Calculated properties

r2SCAN+rVV10 gives Sn$_{4}$S$_{2}$OSe$_{3}$Te$_{2}$ (Pm) (under biaxial strain of +2.4% in the (001) plane, other dimensions fixed) an average nearest-neighbor distance of 2.590 Å, a minimum distance from S to its nearest neighbors of 2.615 Å and a distance from sulfur to the furthest atom in its first coordination sphere of 2.669 Å.

r2SCAN predicts that Pb$_{3}$Sn$_{3}$Se$_{4}$Te$_{2}$ (C2/m) has a cell length a of 13.94 Å, a lattice parameter b of 6.226 Å, a c-axis length of 8.812 Å, a volumetric mass density of 7.097 g cm⁻³, an average nearest-neighbor distance of 3.071 Å and a β angle of the conventional unit cell of 108.6 deg.

LDA predicts that CrMoIr2 (P2/m) has a density of states N(E) averaged over approximately E$_{F}$ ± 0.2 eV of 0.800 states/eV per atom.

r2SCAN predicts that NaMnPO5 (P-1) (+3% shear strain between [001] and [010]) has a maximum site-projected spin moment of 2.602 μ_B, a strain energy of 0.985 meV/atom and a σ$_{shear}$ of 1.063 GPa.